First-principles data

harmonic transition-state theory on rev-vdW-DF2 run on N2H4(ads) → NH2NH(ads) + H(ads) on Mo(110) at a CH2CHCHCH2 precoverage of 1.8 nm⁻², slab cell with a surface area of 1.12 nm² (remark: this method missed its lab check on clean surfaces' barriers; the layer has a lower arrangement that the search missed; any barrier to entering the layer is left out) finished: log10 of the probability of reaction per impinging gas molecule at 300 °C, provided the layer does not block it = 0.0
LC-ωPBE-D3(BJ)/SMD//B3LYP-D4 with no outer waters run on aqueous complex formation ([Sn(C3H4N2)(H2O)3]^2+ + C3H4N2 = [Sn(C3H4N2)2(H2O)3]^2+), ligand, in any protonation state: pyrazole (remark: the same calculation in ωB97M-V/SMD missed its lab check; the method's mean absolute error on like measurements is 10.4 log units) finished: log₁₀ K_bind (25 °C) = 0.3
r2SCAN ΔSCF on r2SCAN+rVV10 geometries run on hydroxylated monoclinic HfO2(-111) slab carrying 2.3 terminal OH groups, 2.3 bridging OH groups and 2.3 H2O molecules per square nanometer of surface, C atom (bonded to 2 H, O and C) of intact adsorbed EtOH, surface coverage 0.76 nm⁻² (remark: its lab check passed, but had no case like this) finished: BE(C 1s) relative to E_vac of the surface prior to adsorption (single-line experimental calibration) = 291.96 eV
G0W0@ωB97X-D3(BJ)//ωB97X-D3(BJ) run on gaseous ZrCl(NMe2), name: chloro(dimethylamido)zirconium (remark: not checked against measurements; a ground state's spin is unsure) finished: EB of occupied level 13 (numbered from the HOMO, degenerate levels grouped) = 23.3 eV, EB of occupied level 14 (numbered from the HOMO, degenerate levels grouped) = 23.5 eV, EB of occupied level 15 (numbered from the HOMO, degenerate levels grouped) = 27.5 eV, EB of occupied level 16 (numbered from the HOMO, degenerate levels grouped) = 35.9 eV, EB of occupied level 17 (numbered from the HOMO, degenerate levels grouped) = 36.8 eV
RPBE + harmonic transition-state theory on rescaled r2SCAN geometries and vibrations run on HfB2 (P6/mmm), O(i) migration, fastest direction: [001] (remark: not checked against measurements; most of the impurity would be trapped at vacancies, so a measured diffusivity would be lower) finished: log₁₀ D (D in m²/s) at 100 °C = -18.7, log₁₀ D (D in m²/s) at 400 °C = -13.0, log₁₀ D (D in m²/s) at 800 °C = -10.3, diffusion activation energy Q (from the slope of the Arrhenius plot at 400 °C) = 0.96 eV, base-10 logarithm of the Arrhenius prefactor for diffusion in m²/s at 400 °C = -5.8
ωB97M-V//ωB97X-D3(BJ) (ωB97X-V for some structures) run on vapor-phase conversion of NiCl2 into NiH(CH3)Cl2 via CH4 oxidative addition (remark: this method missed its lab check on transition metals' reaction enthalpies; a species has a lower, rearranged form) finished: enthalpy of reaction at 298 K = 185.0 kJ mol⁻¹, reaction Gibbs energy ΔrG at 100 °C and 1 bar = 230.2 kJ mol⁻¹, reaction Gibbs energy ΔrG at 200 °C and 1 bar = 241.6 kJ mol⁻¹, reaction Gibbs energy ΔrG at 300 °C and 1 bar = 252.5 kJ mol⁻¹, reaction Gibbs energy ΔrG at 400 °C and 1 bar = 263.0 kJ mol⁻¹
HSE06+D3(BJ)//r2SCAN+rVV10 run on Ag_6 cluster on a 1T-SnS2 monolayer, lowest-energy isomer identified, without surface reaction (remark: the same calculation in r2SCAN+rVV10 missed its lab check; the program warned about an electronic state) finished: average adatom–adatom binding energy per atom of the cluster, isolated-adatom reference (positive = attractive) = 0.36 eV, Eb/n relative to isolated gas-phase atoms (positive = bound) = 1.93 eV, energy cost of dividing into two surface-bound clusters with 4 and 2 atoms = 1.24 eV
ωB97M(2) with measured sublimation enthalpies run on reaction Al(CH3)3(g) + 1/3 [CuCl]3(g) → Cu(s) + Al(CH3)2Cl(g) + CH3(g) (remark: the same calculation in ωB97M-V missed its lab check) finished: enthalpy of reaction at 298 K = 0.65 eV
r2SCAN+rVV10 run on hydroxylated α-Al2O3(0001), with 5.1 terminal OH and 5.1 bridging OH per nm², etch step *Al + *OH + HCl(g) → *Al-Cl + H2O(g) (HCl turning OH into H2O), 1.37 nm² cell (remark: the saddle covers only a later part of the step) finished: dipole change Δμ per cell along the outward surface normal (TS minus starting surface) = -0.02 e Å
DFT-HSE06 run on N dangling bond plus added H (two Si back-bonds) near the Si3N4/GaN polar-face interfaces, interface 2 between GaN (N face, (000-1)) and amorphous Si3N4, 1.8 Å into the Si3N4 (remark: one site in one model; a lower structure may be missing; a form with H as a separate proton is probably lower; not checked against measurements) finished: E_bind of H (isolated-atom reference, positive = stable against loss of the atom), same charge 0 with and without the atom = 4.75 eV, binding energy relative to an isolated H atom (positive if bound) with the Fermi level at the valence band maximum of GaN = 4.75 eV
DFT-PBEsol run on Sr5Sn4O13 in the Ruddlesden-Popper structure, clamped (fixed-strain) response of stress-free Cmc2_1, a ≤ b on the ideal Ruddlesden-Popper axes, one domain, 0 K (remark: not checked against measurements) finished: static relative permittivity along the a axis = 17.2, static relative permittivity along the b axis = 17.2, static permittivity εc = 15.0
rev-vdW-DF2 run on amorphous InGaZnO4 with 6.9 OH per nm², band of the Ga-O stretch of OH bonded to Ga (one mode per cell) at the reacting site before the step O-H* + O-SiH3* → (O)2SiH2* + H2 (earlier: SiH3(NiPr2) binds at O-H and loses NiPr2 as HNiPr2), 1.2 nm² cell (remark: one small patch, and a learned potential made the glass) finished: average bond length for the stretching mode = 1.837 Å
HISS run on α-quartz GeO2, B atom occupying a Ge lattice site, spin-polarized, total moment 2 μB at charge state +1 and 1 μB at charge state 0, not the lowest-energy structure but a metastable one at charge state +1 (remark: the same atoms are lower as another defect) finished: offset ΔQ of the potential energy curve minima for charge states +1 and 0 = 2.97 amu^½ Å, maximum ionic displacement between the +1 and 0 charge states = 0.24 Å
DFT-r2SCAN run on bixbyite Y2O3, Hf atom occupying an Y lattice site, Y site surrounded by 6 O atoms averaging 2.28 Å away, m_tot(q = 0) = 1 μB, m_tot(q = -1) = 0 μB, q = 0 not in its ground-state configuration (remark: the host also self-traps holes; such values missed their lab check) finished: luminescence band width at 0 K for capture of a hole by the defect with charge -1 = 0.46 eV
DFT-r2SCAN run on PtAl2 (Fm-3m), free-standing 2.29 nm thick (110) film, 11-atomic-layer-thick film (remark: this method missed its lab check on elements' work functions) finished: electron work function = 4.57 eV
r2SCAN with HSE06 band edges + a polaron self-interaction correction run on rutile MgF2 (P4_2/mnm), Be atom occupying a Mg lattice site (remark: such peaks were too low in GaN) finished: emission peak energy for radiative electron capture in charge state +1 = 5.36 eV